First-principles data

With ωB97M-V//ωB97X-D3(BJ), we obtain for gaseous As(OH)⁺ (cation of: hydroxoarsenic) a ground-state multiplicity of 2. With unimolecular rate theory on ωB97M(2)//PBE0-D3(BJ), we obtain for gaseous AlF (10 Pa diluted in 100 Pa N2) (remark: the same calculation in ωB97M-V missed its lab check on main-group rates) a log10 of the upper limit to the total single-step unimolecular decomposition rate in s⁻¹ at 100 °C of -86.7, a log10 of the upper limit to the total single-step unimolecular decomposition rate in s⁻¹ at 200 °C of -66.9, a log10 of the upper limit to the total single-step unimolecular decomposition rate in s⁻¹ at 300 °C of -54.1 and a log10 of the upper limit to the total single-step unimolecular decomposition rate in s⁻¹ at 400 °C of -45.1. With RPBE//r2SCAN+rVV10, we obtain for the reaction O-H* + SiMe3(OMe) → O-SiMe3* + MeOH (first ligand exchange) on α-cristobalite SiO2(101) with 4.9 single silanols per nm² (1.63 nm² cell) (remark: r2SCAN+rVV10 missed its lab check on barriers) an activation barrier relative to the adsorbed state of 1.57 eV, a relative energy of the transition state (zero = separated reactants) of 1.54 eV and a ΔE‡_rev (adsorbed products) of 1.81 eV. Calculations on pentakis(dimethylamido)tantalum adsorbed on a full inhibitor layer of aniline (bound by aniline → C6H6N* + ½ H2; 1.9 per nm²), less one molecule per cell, on clean (0001) facet of Ru (surface cell area 1.57 nm², p = 10 Pa) with transition-state theory on r2SCAN+rVV10 (remark: not checked against measurements; with estimated vibrations) yield a log10 of the equilibrium fractional coverage of the molecular (non-dissociated) precursor state at 250 °C, ignoring its reactions of -3.3. Calculations on gas-phase dissociative attachment (e + CuF(OH) → OH + CuF⁻) with CCSD(T)//ωB97X-D3(BJ) (remark: not checked against measurements) yield a thermochemical threshold Eth(0 K) of 1.58 eV. With r2SCAN + Boltzmann transport with a constant relaxation time, we obtain for B2 LaMg (Pm-3m) (r2SCAN structure) (remark: this method missed its lab check on Hall coefficients for a constant mean free path) an ordinary RH at 295 K (low-field limit, negative if electron-like) of -1.38 ×10⁻¹⁰ m³/C. Calculations on tetragonal-phase Hf0.5Zr0.5O2 with space group P42/nmc (film constrained in plane to the (001) net of the polar phase, biaxially strained by +1%, own lowest-energy orientation, alloy modeled by one Hf16Zr16O64 SQS) with PBEsol (remark: the same calculation in r2SCAN+rVV10 missed its lab check) yield a total energy relative to the ferroelectric orthorhombic (Pca2_1) film of 59.7 meV per formula unit. With ωB97M-V//r2SCAN+rVV10, we obtain for the etch step (*Ge)(*Si)SiCl2 + Cl2(g) → (*Si)SiCl3 + *GeCl (Cl2 breaking the Si-Ge back bond; once the site has reacted with 1 Cl2) on Si0.5Ge0.5(100)-(2×1) with one Cl per dimer atom (periodic surface cell, 1.22 nm² in area) (remark: not checked against measurements; includes the strain of a crowded layer; one random arrangement of the alloy; other bonds change too) a ΔE (separated reactants → product, best site) of -2.47 eV.